{"compound": "diamond cubic Si", "space_group": "No. 227", "method": "HSE06 with spin-orbit coupling where it matters, at 300 K", "density-of-states mass of the holes in HSE06 [mₑ]": 0.85}
{"compound": "Dy1 Na1 O2", "space_group": "No. 166", "method": "r2SCAN, at 300 K", "density-of-states mass of the electrons [mₑ]": 0.45, "density-of-states mass of the holes [mₑ]": 9.06}
{"compound": "marcasite-type OsAs2", "system": "(1 0 1) slab", "method": "r2SCAN+rVV10", "surface energy [J/m²]": 1.78}
{"compound": "Ge5 K1 Y4", "space_group": "No. 63", "method": "DFT-r2SCAN", "shear modulus [GPa]": 37, "Young's modulus [GPa]": 90}
{"compound": "Na4Li3Ag2Mg3Te8", "space_group": "P1", "system": "neutral Na vacancy, Na-rich", "method": "DFT-r2SCAN", "formation energy [eV]": 2.80}
{"compound": "(H3O)CdCl2F", "space_group": "P-3m1", "method": "r2SCAN+rVV10", "volume [Å³ per atom]": 13.9}
{"compound": "Be1 Li18 P3 Zn5", "space_group": "No. 157", "method": "DFT-PBEsol", "bulk modulus [GPa]": 42}
{"compound": "Mn11 Na4 O24", "space_group": "No. 12", "method": "r2SCAN+U", "density [g/cm³]": 3.76, "energy above competing phases [meV/atom]": 12}
{"compound": "Zn3Be4O7", "space_group": "P63", "system": "F on O's site", "method": "a hydrogen-like model (on r2SCAN's band mass)", "remark": "a hydrogen-like estimate", "defect's deepest level by HSE06, from the nearer band edge [eV]": 0.08, "dopant donor level below the conduction-band bottom, by HSE06 [eV]": 0.08}
{"compound": "Al8 O48 U1 W11", "space_group": "No. 3", "method": "DFT-r2SCAN", "calculated least direct gap [eV]": 1.98}
{"compound": "Ca3 Pd2", "space_group": "No. 148", "method": "DFT-r2SCAN", "bulk modulus [GPa]": 42}
{"compound": "Au24 Ba11 Cs1 La4 Zn8", "space_group": "No. 191", "method": "DFT-r2SCAN", "net magnetic moment [μB per atom]": 0.00}
{"compound": "Bi1 Cs1 Te2", "space_group": "No. 194", "method": "r2SCAN+rVV10", "volume [Å³ per atom]": 40.3}
{"compound": "Mo1 O7 Sn1 Ti1", "space_group": "No. 11", "method": "r2SCAN+rVV10", "volume [Å³ per atom]": 12.4}
{"compound": "Sc5ZrN4", "space_group": "P63/mmc", "method": "r2SCAN+rVV10", "calculated band gap [eV]": 0.00}
{"compound": "S1 Zr2", "space_group": "No. 62", "method": "r2SCAN+rVV10", "volume [Å³ per atom]": 18.4}